DFT results

With WC, we obtain for the (100) surface of RbLi2F3 (space group I4/mmm) (3.9 Å film) an electron affinity of 1.07 eV.
With HSE06, we obtain for the (110) surface of TaRuO4 (space group I41md, No. 109) (4.8 Å film) an electron affinity of 5.47 eV.
Calculations on the (001) surface of scandium(III) selenide (Sc2Se3) (space group Fddd, No. 70) (11.4 Å film) with r2SCAN yield an electron affinity of 4.11 eV.
Calculations on the (010) surface of La2ZnPtO6 (space group P21/c, No. 14) (8.6 Å film) with PBEsol yield an electron affinity of 4.78 eV.
Calculations on the (11-20) surface of GaBN2 (space group P3m1) (8.6 Å film) with AM05 yield an electron affinity of 2.82 eV.
With sX-LDA, we obtain for the (100) surface of BeZn2SSe2 (space group Imm2, No. 44) (7.6 Å film) an electron affinity of 3.34 eV.
Calculations on the (010) surface of InGa4AlSb6 (space group Cm) (19.6 Å film) with HSE06 yield an electron affinity of 3.68 eV.
With vdW-DF3-opt1, we obtain for the (010) surface of zirconium ditelluride (ZrTe2) (space group C2/m, No. 12) (3.9 Å film) an electron affinity of 4.71 eV.